Calculated properties

HfNbNO3 [P21], (001) in-plane biaxial strain of -1.5% by GGA-PBEsol -> conduction-band effective mass 1.18 m_e
SnSi3O8 [C2], (001) in-plane biaxial strain of -2% by GGA-PBE -> maximum first-shell bond length around silicon 1.641 angstrom, (001) out-of-plane strain 0.271 %